r²SCAN+rVV10 predicts that CsTaP₂O₈ (C2/m) has a formation energy of -2.76 eV/atom.
r²SCAN+SOC predicts that Zr2PtSi2 (Immm) (remark: doubtful: it includes the strain energy of another functional's geometry) has a formation energy of -1.10 eV/atom.